Computed values

Compound  Space group  Case  Theory  Remark  ⁶⁹Ga quadrupolar coupling constant C_Q [MHz]
wurtzite gallium nitride  P63mc  Li_i-Mn_Ga associate, charge +1, spin 2, about C1 symmetry, nucleus: Ga with 4 N at 1.93 to 1.96 Å, 3.01 Å from the atom with the most spin  r2SCAN on HSE06 geometries  the sign means little, as η is near 1  -7.30